With DFT (PBE), we obtain for zinc silicon nitride (R3m) a mean electron mass of 0.20 m_e. Calculations on ZrGeSi4N8 (Pm) with DFT (PBEsol) yield a mean electron mass of 0.72 m_e. Calculations on BaSi6N8 (Imm2) (-0.5% biaxial strain in the (100) plane) with DFT (r2SCAN) yield a mean electron mass of 1.14 m_e. With AM05, we obtain for GeTi2O6 (C2) (remark: doubtful) a mean electron mass of 1.82 m_e. With WC, we obtain for half-Heusler TaFeSb (+0.5% biaxial strain in the (001) plane) (remark: doubtful) a mean electron mass of 0.34 m_e. With DFT (PBEsol), we obtain for Pb3Zr2SnO9 (P4mm) a mean electron mass of 0.34 m_e. With PBE+U, we obtain for Pb3ZrTi2O9 (Cmm2) (+2.25% shear strain between [010] and [100]) a mean electron mass of 0.35 m_e. Calculations on KYHf2O6 (Fm-3m) with DFT (PBE) yield a mean electron mass of 0.54 m_e. With PBE+D3(BJ), we obtain for WMoS2Se2 (P-3m1) (+1% uniaxial strain along [1-100]) (remark: doubtful: the gap is so narrow that the bands may be inverted) a mean electron mass of 0.67 m_e. Calculations on In3Al3PAs5 (Cm) (-3% uniaxial strain along [001]) with DFT (LDA) yield a mean electron mass of 0.06 m_e. Calculations on alpha-germanium monosulfide (+1% uniaxial strain along [001]) with GLLB-SC yield a mean electron mass of 0.29 m_e. With optB88-vdW, we obtain for Ge2Si3 (R-3m) a mean electron mass of 0.27 m_e. Calculations on cubic AlBiO3 (at 10 GPa) with DFT (PBE) yield a mean electron mass of 0.19 m_e. With DFT (PBE), we obtain for ZnCd2WN4 (Pc) (+0.75% biaxial strain in the (001) plane) a mean electron mass of 0.75 m_e. With WC, we obtain for Ga2Al2SbPAs2 (Aem2) a mean electron mass of 0.14 m_e. Calculations on K2IBr (P4/mmm) with PBE+D3 yield a mean electron mass of 0.32 m_e.